Computed values

Cs2Na2NpTe4 (C2/m) by r2SCAN+rVV10 → nearest neighbours (Na–Te) 2.97 Å, nearest neighbours (Np–Te) 3.09 Å, nearest neighbours (Cs–Te) 3.80 Å